Computed values

1. AgP2BiSe6, 2D slab, strained -1.5% along both in-plane axes: PBE (remark: doubtful) ionization potential 5.67 eV
2. PtSe2, sheet: PBEsol ionization potential 5.72 eV